Calculated properties

Crystal  Space group  Functional  Result
RuP3  P-1, No. 2  r2SCAN  electron density of states mass 1.4 m_e; effective density of conduction states at 300 K 4.3e+19 per cm³; distance to the next conduction band 0.36 eV; hole mass 1.7 m_e; hole density of states mass 2.2 m_e; effective density of valence states at 300 K 8.1e+19 per cm³
LiAmTi2O6  Pmc21, No. 26  r2SCAN  electron density of states mass 9.5 m_e; effective density of conduction states at 300 K 7.3e+20 per cm³; distance to the next conduction band of its spin 0.72 eV; hole mass 31 m_e; hole density of states mass 23 m_e; effective density of valence states at 300 K 2.7e+21 per cm³